Simulation summary

| crystal | space group | theory | result |
|---|---|---|---|
| Ba3 Gd1 Lu1 S6 | R3̄c | r²SCAN+rVV10 | principal EFG component V_zz at the S site -1.25 ×10²¹ V/m²; (V_xx − V_yy)/V_zz at the S site 0.78; absolute value of eQV_zz/h at the sulfur nucleus 2.10 MHz; highest nuclear quadrupole resonance frequency of sulfur 1.15 MHz |
| Cu5 La2 Zn1 | Cmcm | r2SCAN | principal EFG component V_zz at the Zn site 5.41 ×10²¹ V/m²; (V_xx − V_yy)/V_zz at the Zn site 0.27; absolute value of eQV_zz/h at the zinc nucleus 16.0 MHz; highest nuclear quadrupole resonance frequency of zinc 4.72 MHz |
| CaGa2S4 | Cccm | r2SCAN | principal EFG component V_zz at the Ca site 1.16 ×10²¹ V/m²; (V_xx − V_yy)/V_zz at the Ca site 0.81; absolute value of eQV_zz/h at the calcium nucleus 1.14 MHz; highest nuclear quadrupole resonance frequency of calcium 0.228 MHz; principal EFG component V_zz at the Ga site -3.69 ×10²¹ V/m²; (V_xx − V_yy)/V_zz at the Ga site 0.48 |
| Ag1 Cu2 F8 | I222 | r2SCAN | principal EFG component V_zz at the Ag site -21.1 ×10²¹ V/m²; (V_xx − V_yy)/V_zz at the Ag site 0.25; principal EFG component V_zz at the Cu site -23.2 ×10²¹ V/m²; (V_xx − V_yy)/V_zz at the Cu site 0.02; absolute value of eQV_zz/h at the copper nucleus 124 MHz; highest nuclear quadrupole resonance frequency of copper 61.8 MHz |